Simulation summary

Within r2SCAN, the (101) surface of LaNi2SbP (P4/nmm) (no spin) is found to have a surface energy per unit area of 1.1 J/m^2.